DFT results

HgInAsSe (space group No. 115) by r2SCAN+rVV10 => atomic volume 28.7 Å3/atom
Ba8V7O22 (space group No. 166) by r²SCAN => net magnetic moment μ 0.03 μB/atom
LaRuSi3 (space group I4mm) by the RPA on a reaction (on r2SCAN's orbitals) => RPA energy of decomposition with release of solid lanthanum 1.71 eV per La atom
AlSiCN (space group No. 31) by diffusion Monte Carlo on cohesion (with LDA's fixed nodes) => DMC atomization energy per atom 6.12 eV/atom
cubic CsSrCl3 (space group Pm-3m), (100) surface by r2SCAN+rVV10 => surface energy per unit area 0.27 J m-2
NbCrB (space group No. 62) by r²SCAN => modulus of rigidity 178 GPa, Young's modulus (Y) 438 GPa
Mg4VO5 (space group No. 87) by r2SCAN+U => largest site-resolved magnetic moment 2.20 μB, μ0M 0.00 T, E(lowest non-FM order) − E(FM) -41 meV per magnetic atom
ZnTi6N4 (space group No. 194), (0001)-oriented surface by r²SCAN => work function Φ 3.68 eV
Cu2CdBr4 (space group I-42m) by AFQMC on cohesion (against r2SCAN+rVV10) => AFQMC correction to the cohesive energy -0.10 eV/atom
Mg2GeO4 (magnesium orthogermanate) (space group No. 227), (100)-oriented surface by r²SCAN => ionization potential 7.69 eV
tetragonal germanium disulfide (space group No. 122) by AFQMC on cohesion (against r2SCAN+rVV10) => AFQMC correction to the cohesive energy -0.02 eV/atom
Ag2GaBSe4 (space group P1) by r2SCAN+rVV10 => B0 58 GPa